| compound | space group | system | functional | result |
|---|---|---|---|---|
| MgZn2S3 | No. 186 | on the lattice of CdZn2S3 | r2SCAN | mean distance to the nearest neighbour 2.384 Å; mean distance from the Mg site to its 4 nearest neighbours 2.448 Å |
| MgHg6Te7 | No. 160 | +1.6% uniaxial strain along [0001], other dimensions held | r2SCAN | mean distance to the nearest neighbour 2.851 Å; shortest distance from Te to its first shell of neighbours 2.822 Å; longest distance from Te to its first shell of neighbours 2.882 Å |
| Zr4B2SnGe | No. 187 | on the lattice of Nb4B2SnGe | r2SCAN | mean distance to the nearest neighbour 2.416 Å; mean distance from the Zr site to its 3 nearest neighbours 2.295 Å |
| PbPtS3Se | C2/m | on the lattice of SnPtS3Se | r2SCAN | mean distance to the nearest neighbour 2.451 Å; mean distance from the Pb site to its 6 nearest neighbours 2.662 Å |
| SrAlSi | No. 129 | on the lattice of CaAlSi | r2SCAN | mean distance to the nearest neighbour 2.735 Å; mean distance from the Sr site to its 9 nearest neighbours 3.203 Å |
| Ta2Nb2CN | No. 156 | +2% biaxial strain in the (0001) plane, other dimensions held | r2SCAN | mean distance to the nearest neighbour 2.200 Å; shortest distance from Ta to its first shell of neighbours 2.180 Å; longest distance from Ta to its first shell of neighbours 2.206 Å |
| AlN | - | +2.25% shear strain between [0001] and [11-20] | r2SCAN | mean distance to the nearest neighbour 1.884 Å; shortest distance from N to its first shell of neighbours 1.884 Å; longest distance from N to its first shell of neighbours 1.900 Å |
| Sn4TiS4Se6 | No. 156 | +2.25% biaxial strain in the (0001) plane, other dimensions held | r2SCAN+D3(BJ) | mean distance to the nearest neighbour 2.635 Å; shortest distance from Sn to its first shell of neighbours 2.614 Å; longest distance from Sn to its first shell of neighbours 2.706 Å |
| hexagonal Al4SiC4 | - | +2.25% uniaxial strain along [11-20], other dimensions held | r2SCAN | mean distance to the nearest neighbour 1.942 Å; shortest distance from Al to its first shell of neighbours 1.914 Å |
| ZnHfN2 | No. 122 | +2.4% biaxial strain in the (001) plane, other dimensions held | r2SCAN | mean distance to the nearest neighbour 2.081 Å; shortest distance from Hf to its first shell of neighbours 2.069 Å; longest distance from Hf to its first shell of neighbours 2.069 Å |
| AuAsCO | No. 11 | on the lattice of AgAsCO | rVV10 | mean distance to the nearest neighbour 1.687 Å; mean distance from the Au site to its 2 nearest neighbours 2.557 Å |
| B19 TiAu | No. 51 | -3% biaxial strain in the (100) plane, other dimensions held | r2SCAN | mean distance to the nearest neighbour 2.779 Å; shortest distance from Ti to its first shell of neighbours 2.779 Å; longest distance from Ti to its first shell of neighbours 2.875 Å |
| rutile-type RuO2 | - | +1.12% shear strain between [100] and [001] | r2SCAN | mean distance to the nearest neighbour 1.934 Å; shortest distance from O to its first shell of neighbours 1.934 Å; longest distance from O to its first shell of neighbours 1.987 Å |
| Cr2Ta2C3 | No. 12 | +3% biaxial strain in the (010) plane, other dimensions held | r2SCAN | mean distance to the nearest neighbour 2.052 Å; shortest distance from Cr to its first shell of neighbours 1.984 Å; longest distance from Cr to its first shell of neighbours 2.025 Å |
| BaMgRh2N2 | No. 123 | on the lattice of CaMgRh2N2 | PBEsol | mean distance to the nearest neighbour 2.043 Å; mean distance from the Ba site to its 4 nearest neighbours 2.372 Å |
| HfPtAg2 | No. 139 | on the lattice of HfPtPd2 | r2SCAN | mean distance to the nearest neighbour 2.810 Å; mean distance from the Ag site to its 12 nearest neighbours 2.829 Å |